First-principles data

[ωB97M-V//ωB97X-D3(BJ)] ionizing collision of an electron with a free MgCl(NCO) molecule producing Mg(NCO) + Cl⁺ + 2e (remark: not checked against measurements): minimum energy thermochemically required for the reaction at 0 K = 17.82 eV
[DFT (r2SCAN)] sulfur at the coincidence interface of iridium (111) with silicon-terminated 3C-SiC(111), one impurity atom per 0.77 nm², near-coincidence match of 4:3 surface cells, in-plane rotation 30°, misfit accommodated by straining SiC 1.9% and 1.9% (remark: this method missed its lab check; an idealized interface, with no sites tried inside the SiC; the conductor would break within itself first; includes a transfer of charge that parted faces wouldn't have): effect of solute on work of separation, per solute atom, Rice-Wang (positive = cohesion-enhancing, negative = embrittling), SiC-side fracture surface carrying the solute = -3.57 eV, change in work of separation per unit area, solute on the SiC fracture surface = -0.74 J m-2
[ωB97M-V//ωB97X-D3(BJ)] gaseous Ir(SiH3)(CO)⁺, rearranged, cation of: carbonyl(silyl)iridium: ground-state multiplicity = 2
[RPBE ΔSCF on r²SCAN+rVV10 geometries] bare NiAl(110), surface Al atom (bonded to 6 Ni and 2 Al, and to O of the adsorbate; 0.2 Å above the adsorbate-free surface's top heavy atom) beside intact adsorbed AlMe2(OiPr), coverage 1.08 per nm² (remark: its lab check passed, but had no case like this; its calibration, in a metal, may not carry over): BE(Al 2p3/2) relative to the Fermi edge with single-line experimental calibration = 72.81 eV